monoclinic HfO2 (space group P21/c), interstitial H next to interstitial O, charge 0, spin 1/2, about C1 symmetry, nucleus: Hf with 7 O at 2.04 to 2.24 Å, 4.32 Å from the atom with the most spin by DD-PBE0 on HSE06 geometries (remark: this charge is never the stable one; the isotropic part lacks core polarization) → isotropic component of the ¹⁷⁷Hf hyperfine tensor 6.88 MHz, ¹⁷⁷Hf anisotropic hyperfine parameter b (A∥ = a + 2b) 1.14 MHz